NbMnCoGa in F-43m, (110) surface, 10.4 Å film
functional: PBEsol
work function φ: 4.62 eV

Al4N2PAs in Cm
functional: TM
density of states within about 0.4 eV of the Fermi energy: 0.100 states/eV per atom

LiMoOsAl(1 1 0) in F-43m, 6.4 Å film
functional: PBEsol
density of states within about 0.2 eV of the Fermi energy: 0.926 states/eV per atom

digallium pentatelluride in I4/m, Cr_Ga, 1 in 8
functional: vdW-DF2
cell spin magnetic moment: 3 μB
maximum site-projected spin moment: 2.997 μB

TiRhAs in F-43m
functional: PBEsol
directional harmonic mean hole mass ⟨1/m_h*⟩⁻¹: 0.590 m0
Voigt–Reuss–Hill shear modulus: 59.99 GPa
isotropic Young's modulus in the Voigt–Reuss–Hill (VRH) scheme: 161.4 GPa
C11: 229.3 GPa
C12: 145.3 GPa

In6GaPAs6 in R3m
functional: r2SCAN
cell length a: 4.256 Å
lattice constant c: 73.11 Å

HfGaAl2 in I4/mmm, neutral Hf vacancy, 36-atom cell, from the pure elements
functional: r²SCAN+D3(BJ)-ATM
E_f: 3.29 eV

alpha-nickel molybdate, Ta_Ni (site 1 of 2), 1 in 4
functional: r²SCAN+rVV10
remark: doubtful
ΔE_sub: -2.88 eV